{"compound": "clean Si(001)-2×1", "system": "band of the rock of SiH2 bonded to Cl and Ge (one mode per cell) at the reacting site after the step SiH3Cl(g) → SiH2Cl* + H* (at the two atoms of one dimer (bare Si and bare Ge)), 2.4 nm² cell", "method": "r2SCAN+rVV10", "remark": "the product may have lower forms", "band position (harmonic approximation) [cm-1]": 475, "harmonic freq. (deuterated, H → D) [cm-1]": 368}
{"compound": "bare Rh(111)", "system": "gain peak (mostly the Si-H stretch of SiH bonded to three Rh) in the infrared difference spectrum (after less before, reacting groups only, field normal to the surface, 20 cm-1 line width) of the step SiH2Cl* → SiH2* + Cl* (earlier: SiH2Cl2 dissociates at its bond to Cl), 1.0 nm² cell", "method": "r2SCAN+rVV10", "remark": "such values missed their lab check in r2SCAN+rVV10; the product may have lower forms", "band position (harmonic approximation) [cm-1]": 2160}
{"compound": "bare Ru(0001)", "system": "band of the C-C stretch of CH bonded to two C and Ru (mixed with the bend of CH bonded to two C and Ru; the 4th highest in wavenumber of 4 such; one mode per cell) at the reacting site after the step C5H5* → C5H4* + H* (earlier: Cp is adsorbed alone), 1.0 nm² cell", "method": "r2SCAN+rVV10", "remark": "such values missed their lab check in r2SCAN+rVV10; the product may have lower forms", "band position (harmonic approximation) [cm-1]": 945}
{"compound": "m-zirconium(IV) oxide", "system": "yttrium replacing zirconium neighboring carbon replacing oxygen, charge +2, at a 3-fold site of O, C1 symmetry, local vibrational mode: the highest of 2, mainly a stretch of O-C", "method": "r²SCAN", "remark": "its lab check passed, but had no case like this", "harmonic wavenumber ν̃ [cm-1]": 1074, "harmonic vibrational wavenumber after ¹²C → ¹³C isotopic substitution of the defect's C [cm-1]": 1048, "harmonic vibrational frequency with ¹⁸O substituted for ¹⁶O at an O site 1.37 Å from the defect C atom [cm-1]": 1053}
{"compound": "otherwise H-covered 4H-SiC(11-20)", "system": "band of the Si-H stretch of SiH bonded to three C (the lower in wavenumber of 2 such; one mode per cell) beside the reacting site before the step SiH4(g) → SiH3* + H* (at two bonded surface atoms (bare Si and bare C)), 1.1 nm² cell", "method": "GGA-PBEsol", "band position (harmonic approximation) [cm-1]": 2067}
{"compound": "SiO2(101) (α-cristobalite, 4.9 single silanols/nm²)", "system": "band of the C-C stretch of CH bonded to two C and Hf (the higher in wavenumber of 2 such; 4 modes per cell) at the reacting site after the step O-H* + HfCp2Me2 → O-Hf(C5H5)2Me* + CH4, 1.6 nm² surface cell", "method": "rev-vdW-DF2", "remark": "such values missed their lab check in r2SCAN+rVV10; the product may have lower forms", "harmonic band position averaged over modes with intensities as weights [cm-1]": 1365}
{"compound": "corundum (aluminum(III) oxide)", "system": "lanthanum replacing aluminum neighboring carbon replacing aluminum, charge +1, C1 symmetry, local vibrational mode: the 2nd highest of 3", "method": "PBEsol at r2SCAN's lattice", "remark": "its lab check passed, but had no case like this", "harmonic wavenumber ν̃ [cm-1]": 1388}
{"compound": "a-InGaZnO4 (6.9 OH/nm²)", "system": "band of the bend of OH bonded to Hf and In (the lower in wavenumber of 2 such; one mode per cell) at the reacting site before the step O-HfCl3* + H2O → O-HfCl2(OH)* + HCl (earlier: HfCl4 binds at O-H and loses Cl as HCl), 1.2 nm² surface cell", "method": "r2SCAN+rVV10", "remark": "such values missed their lab check in r2SCAN+rVV10; one small patch, and a learned potential made the glass; other bonds also changed, which the equation doesn't show", "band position (harmonic approximation) [cm-1]": 1002, "harmonic freq. (deuterated, H → D) [cm-1]": 754}
{"compound": "cubic yttrium sesquioxide", "space_group": "Ia-3", "system": "oxygen self-interstitial neighboring zirconium replacing yttrium, charge -2, C1 symmetry, local vibrational mode: the 2nd highest of 2", "method": "r²SCAN", "remark": "its lab check passed, but had no case like this; may lie within the host's longitudinal optical band", "harmonic wavenumber ν̃ [cm-1]": 629, "harmonic frequency ω with the defect oxygen atom labeled as ¹⁸O instead of ¹⁶O [cm-1]": 627}
{"compound": "wurtzite GaN", "space_group": "P63mc", "system": "B on Ga's site next to interstitial F, charge 0, C1 but nearly Cs symmetry, local vibrational mode: the highest of 7, shared by the defect's B and F", "method": "HSE06 at r2SCAN's lattice", "harmonic wavenumber ν̃ [cm-1]": 1123}
{"compound": "2H-tungsten(IV) selenide", "system": "selenium vacancy neighboring phosphorus replacing selenium, 2H polytype, at the measured lattice, charge -1, C1 symmetry, local vibrational mode: the highest of 3", "method": "RPBE", "harmonic wavenumber ν̃ [cm-1]": 368}
{"compound": "ferroelectric orthorhombic hafnium(IV) oxide", "system": "zirconium replacing hafnium neighboring nitrogen replacing oxygen, charge +3, at a 3-fold site of O, C1 symmetry, local vibrational mode: the highest of 2, mainly a stretch of O-N", "method": "HSE06 at r2SCAN's lattice", "remark": "its lab check passed, but had no case like this", "harmonic wavenumber ν̃ [cm-1]": 1002}
{"compound": "β-Si3N4(0001) (NH2: 6.0 nm⁻², NH: 6.0 nm⁻²)", "system": "band of the scissor of NH2 bonded to Hf and Si (mixed with the scissor of NH2 bonded to Hf; scissor of NH2 bonded to Si; 2 modes per cell) at the reacting site before the step N-H* + N-Hf(NH2)3* → (N)2Hf(NH2)2* + NH3 (earlier: HfCl4 binds at N-H and loses Cl as HCl, then NH3 replaces the grafted group's Cl with NH2, releasing HCl (three times)), 1.5 nm² surface cell", "method": "rev-vdW-DF2", "remark": "such values missed their lab check in r2SCAN+rVV10", "harmonic band position averaged over modes with intensities as weights [cm-1]": 1530}
{"compound": "tetragonal germanium(IV) oxide", "system": "hydrogen at an interstitial site neighboring silicon replacing germanium, charge +1, Cs symmetry, local vibrational mode: the highest of 4, mainly a stretch of O-H", "method": "HSE06 at r2SCAN's lattice", "remark": "rough, as the stretch pulls hard on its neighbours", "harmonic wavenumber ν̃ [cm-1]": 3422}
{"compound": "CuAu-I ordered In0.5Ga0.5As", "space_group": "P-4m2", "system": "gallium vacancy neighboring sulfur replacing arsenic, In and Ga in alternate (001) planes (the real alloy is mostly random), charge -2, Cs symmetry, local vibrational mode: the 2nd highest of 2", "method": "r²SCAN", "harmonic wavenumber ν̃ [cm-1]": 285, "harmonic frequency calculated in the 64-atom host supercell with one k-point [cm-1]": 288, "harmonic vibrational wavenumber after ³²S → ³⁴S isotopic substitution at the S atom of the defect [cm-1]": 278}
{"compound": "bare MgO(100)", "system": "band of the Si-C stretch of CH3 bonded to Mg and Si (mixed with the symmetric Si-C stretch of CH3 bonded to Si; one mode per cell) at the reacting site after the step SiMe3(NMe2) → SiMe3* + NMe2*, 1.4 nm² surface cell", "method": "r2SCAN+rVV10", "remark": "such values missed their lab check in r2SCAN+rVV10; the product may have lower forms", "band position (harmonic approximation) [cm-1]": 607, "harmonic freq. (deuterated, H → D) [cm-1]": 551}
{"compound": "2H-moly disulfide", "space_group": "P63/mmc", "system": "tantalum replacing molybdenum neighboring nitrogen replacing sulfur, 2H polytype, at the measured lattice, charge -1, Cs symmetry, local vibrational mode: the 2nd highest of 3", "method": "RPBE", "harmonic wavenumber ν̃ [cm-1]": 574}
{"compound": "Si0.5Ge0.5(100)-(2×1), with one H on each dimer atom", "system": "band of the rock of CH2 bonded to C and N (mixed with the rock of CH3 bonded to C; 2 modes per cell) at the reacting site after the step Si-H* + Hf(NEtMe)4 → Si-Hf(NEtMe)3* + HNEtMe, 1.2 nm² cell", "method": "rev-vdW-DF2", "remark": "one random arrangement of the alloy; the product may have lower forms", "harmonic band position averaged over modes with intensities as weights [cm-1]": 778}
{"compound": "Au(111) (clean)", "system": "band of the skeletal bend at N bonded to two Au and two C (mixed with the rock of CH3 bonded to N; the higher in wavenumber of 2 such; one mode per cell) at the reacting site after the step SiMe3(NMe2) → SiMe3* + NMe2*, 1.2 nm² surface cell", "method": "rev-vdW-DF2", "remark": "such values missed their lab check in r2SCAN+rVV10; the real surface's full reconstruction is left out; the product may have lower forms", "band position (harmonic approximation) [cm-1]": 471}
{"compound": "bare Cu(110)", "system": "band of the symmetric Cu-Cl stretch of Cl bonded to two Cu (one mode per cell) at the reacting site after the step MoO2Cl2 → MoO2Cl* + Cl*, 1.1 nm² cell", "method": "GGA-PBEsol", "remark": "such values missed their lab check in r2SCAN+rVV10; the product may have lower forms", "band position (harmonic approximation) [cm-1]": 321}
{"compound": "Mo(110) (clean)", "system": "band of the antisymmetric N-C stretch of CH3 bonded to N (mixed with the rock of CH3 bonded to N; one mode per cell) at the reacting site after the step SiMe3(NMe2) → SiMe3* + NMe2*, 1.1 nm² surface cell", "method": "rev-vdW-DF2", "remark": "such values missed their lab check in r2SCAN+rVV10; the product may have lower forms", "band position (harmonic approximation) [cm-1]": 1080}
{"compound": "clean 2×1-reconstructed Ge(001) surface", "system": "band of the rock of AsH2 bonded to Ge (one mode per cell) at the reacting site after the step AsH3(g) → AsH2* + H* (at the two atoms of one dimer (bare Ge and bare Ge)), 2.6 nm² surface cell", "method": "r2SCAN+rVV10", "remark": "the product may have lower forms", "band position (harmonic approximation) [cm-1]": 615, "harmonic freq. (deuterated, H → D) [cm-1]": 440}
{"compound": "gallium monoarsenide (GaAs)", "system": "silicon replacing arsenic neighboring nitrogen replacing arsenic, charge -1, Cs symmetry, local vibrational mode: the 2nd highest of 6", "method": "r²SCAN", "harmonic wavenumber ν̃ [cm-1]": 450, "harmonic frequency calculated in the 64-atom host supercell with one k-point [cm-1]": 448, "harmonic frequency ω with nitrogen-15 substituted for the defect's nitrogen-14 atom [cm-1]": 436}
{"compound": "aluminium nitride (AlN)", "system": "hydrogen at an interstitial site neighboring lithium replacing aluminum, charge -1, C3v symmetry, local vibrational mode: the highest of 2, mainly a stretch of N-H", "method": "r²SCAN", "harmonic wavenumber ν̃ [cm-1]": 3578, "ω_harm (defect H → D) [cm-1]": 2602, "harmonic LVM frequency for ¹⁵N instead of ¹⁴N at one nitrogen located 1.01 Å from the defect hydrogen [cm-1]": 3571}
{"compound": "hexagonal La2O3", "space_group": "P-3m1", "system": "Si on La's site next to a vacancy of O, charge +1, at a 4-fold site of O, C1 but nearly Cs symmetry, local vibrational mode: the 3rd highest of 3, mainly a stretch of O-Si", "method": "r²SCAN", "remark": "its lab check passed, but had no case like this", "harmonic wavenumber ν̃ [cm-1]": 645, "harmonic frequency with the defect's ²⁸Si replaced by ³⁰Si [cm-1]": 637, "harmonic vibrational frequency with ¹⁸O substituted for ¹⁶O at an O site 1.73 Å from the defect Si atom [cm-1]": 628}